According to DFT-PBEsol, the band of the in-plane vibration of H bonded to three Ru (the higher in wavenumber of 2 such; one mode per cell) at the reacting site before the step Et* + H* → C2H6 (earlier: C2H6 dissociates at a bond to H) on bare ruthenium (0001) substrate (computational cell 1.0 nm² in area) (remark: not checked against measurements) has an absolute IR intensity A per cell (E-field perpendicular to the surface) of 0.0 km/mol.

According to transition-state theory on rev-vdW-DF2//r²SCAN+rVV10, bis(ethylcyclopentadienyl)ruthenium adsorbed on TiN(111) capped with a complete NH layer in place of the next N layer (A = 0.93 nm², P = 10 Pa) (remark: not checked against measurements) has a lg θ_eq for molecular adsorption at 250 °C, with no reactions considered of -5.8.

At the r²SCAN ΔSCF level, sodium substituting for zinc next to sulfur substituting for oxygen in wurtzite zinc oxide (charge +3, atom: O with 1 S at 1.63 Å, 2 Zn at 2.13 to 2.15 Å and 1 Na at 2.29 Å, 1.5 Å from the defect) (remark: such values missed their lab check) shows an O 1s core-level binding energy shift from the defect-free crystal of 2.70 eV, an initial-state term of ΔE_B(O 1s) (defective minus perfect crystal) of 2.54 eV and a final-state term of the O 1s CLS (referenced to the defect-free bulk) of 0.16 eV.

At the rev-vdW-DF2//r²SCAN+rVV10 level, the reaction Zr(NMe2)4 → ZrC8H24N4(H)* (in which the surface's O-H bond parts, with what it took from the surface in brackets; Zr(NMe2)4 = tetrakis(dimethylamido)zirconium) on non-crystalline HfO₂ with 6.7 surface OH groups per square nanometer (1.19 nm² of surface per supercell) (remark: not checked against measurements; one patch of a glass that a learned potential made) shows an energy change of reaction from isolated reactants to adsorbed products of -2.48 eV.

According to rev-vdW-DF2, the reaction CpH* → (Cp)* + H* on Si-terminated NiSi2(111) has a C-H bond length in the transition state (breaking bond) of 1.33 angstrom, a modulus of the imaginary harmonic frequency of the transition structure on a rigid slab of 657 1/cm, a net Bader charge of the adsorbate at the transition state of -0.32 e and a ZPE correction to the forward barrier of -0.20 eV.

According to DFT-HSE06, technetium substituting for silicon in 4H-silicon carbide (ground-state configuration in each charge state) (remark: not checked against measurements) has a relaxation volume ΔV_rel of the -1 charge state, Fermi energy at the valence band edge of 6.8 Å^3, a ΔV_rel (q = -1, E_F = E_C) of 6.4 Å^3, a dE_f/dε_∥ ((001) biaxial strain, tension positive, charge state -1, E_F = E_VBM) of -147 meV/% and a first derivative of the defect formation energy with respect to tensile strain, [100] uniaxial stress, q = -1, Fermi level pinned at the top of the valence band of -58 meV/%.

At the HSE06 on r²SCAN geometries level, β-Ga₂O₃ (space group C2/m) doped with 3.2×10²¹ cm⁻³ Cl (5.56% substitution on the O sublattice) (periodic array of neutral dopants, site beside 3 Ga (1 of them tetrahedral), at the undoped r2SCAN lattice, no spin-orbit coupling) (remark: not checked against measurements) shows an electron Fermi energy referenced to the conduction band edge of 1.931 eV.

At the LAK on r²SCAN geometries level, an O atom (bonded to 3 In and 1 Zn; 3.37 Å from the defect) at an O vacancy holding two H (charge 0; as two H on metals; the missing O was bonded to 2 In and 1 Ga; nearest metals Ga at 1.9 Å, In at 2.0 Å, In at 2.5 Å, Zn at 3.1 Å and Ga at 3.4 Å) in InGaZnO₄ (amorphous, quench rate = 3 K/ps) (remark: such values missed their lab check; a learned potential made the glass) shows a C_Q(¹⁷O) of 2.47 MHz.

At the ωB97M-V/SMD//B3LYP-D4 level, the attack of HF(aq) that breaks the Si–N bond of Si(NH₂)₃-NHSi(OH)₃ (a cluster representing silicon nitride) (associative attack at 1 molar etchant, with 3 more water molecules included explicitly) (remark: this method missed its lab check) shows a ΔE_elec of the reactant complex vs. separated reactants of -81.7 kJ/mol, an E_el(TS1, Si-F formation) − E_el(separated reactants) of -58.7 kJ/mol, an E_el(INT1, adduct) − E_el(separated reactants) of -124.9 kJ/mol, a TS2 electronic energy (H transfer, vs. free reactants) of -75.9 kJ/mol, a ΔE_elec of INT2 (adduct) vs. separated reactants of -108.7 kJ/mol and an electronic energy of the hydrogen-transfer transition state (TS3) referenced to the infinitely separated reactants of -74.4 kJ/mol.

According to HSE06 ΔSCF on r²SCAN geometries, a native silicon interstitial in diamond cubic silicon in #227 (charge 0, atom: Si with 7 Si at 2.32 to 2.93 Å, part of the defect) (remark: such values missed their lab check; one k-point can split like atoms by about 0.3 eV; the frozen core may make Si's shifts 10 to 20% too large) has a Si 2p core-level binding energy shift from the defect-free crystal of -0.02 eV.

At the DFT-HSE06 level, Se on N's site in beta-Si3N4 in P63/m (on the N site with 3 Si neighbours at a mean 1.73 Å, net spin 0 μB at charge +1 and 1 μB at charge 0, in a metastable form at charge +1) (remark: one charge is never the lowest (negative U); one vibration describes it poorly; from an extrapolated curve; such barriers missed their lab check, and real ones can be far lower) shows an E_b,n (classical, CC diagram, q = +1 before capture) of 0.03 eV, a Marcus barrier for electron capture in charge state +1 of 0.03 eV and a non-radiative hole-capture barrier by Marcus theory, starting from charge state 0 of 0.25 eV.

At the transition-state theory on optB88-vdW//r²SCAN+rVV10 (no better than guessing on published processes) level, the initial uptake of MoCl5 after the inhibitor 3-hexyne (100 Pa; a full layer wherever it stays) on Mo(110) (bare) versus β-phase Si₃N₄(0001) terminated by OH at 6.0 per nm² and NH at 6.0 per nm² (precursor supplied at 10 Pa) (remark: r2SCAN+rVV10 missed its lab check on sticking probabilities; first steps on ideal surfaces, not a film's selectivity; the limits are for a further step that takes 1 s or no time; the slab has a lower form; this approach missed its lab check on selectivity; uptake on Mo(110) is rough; uptake on hydroxylated Si3N4 may be too high) shows a lower limit of log10 of the uptake rate on Mo(110) over that on hydroxylated Si₃N₄ at 250 °C of -0.8, a lower limit of log10 of the uptake rate on Mo(110) over that on hydroxylated Si₃N₄ at 400 °C of -0.4, a lower limit of log10 of the uptake rate on Mo(110) over that on hydroxylated Si₃N₄ at 550 °C of -2.8, an upper bound on log10 of the Mo(110):hydroxylated Si₃N₄ uptake-rate ratio at 250 °C of 3.4, an upper bound on log10 of the Mo(110):hydroxylated Si₃N₄ uptake-rate ratio at 400 °C of 4.2 and an upper bound on log10 of the Mo(110):hydroxylated Si₃N₄ uptake-rate ratio at 550 °C of 3.8.